Simulation summary

## Fe2BiTiO6 (No. 146), under 3 GPa
AM05 results
net moment: 0.02 μB per atom

## TiCrCN (No. 123)
DFT-PBEsol results
remark: not the ground state
net moment: 0.49 μB per atom

## Co2Mo (No. 227), +2.4% (001) biaxial strain
r2SCAN+rVV10 results
net moment: 1.31 μB per atom

## layered MnLi2O3, under 12 GPa
LDA+U results
net moment: 0.00 μB per atom

## VTaO4 (No. 47)
DFT-PBEsol results
net moment: 0.28 μB per atom

## τ-manganese aluminum (No. 123)
DFT (LDA) results
net moment: 1.15 μB per atom

## ReWS3Te (No. 156), in the unit cell of VReS3Te
DFT (LDA) results
net moment: 0.00 μB per atom

## NbNiBa2O6 (No. 225)
PBE+U results
net moment: 0.10 μB per atom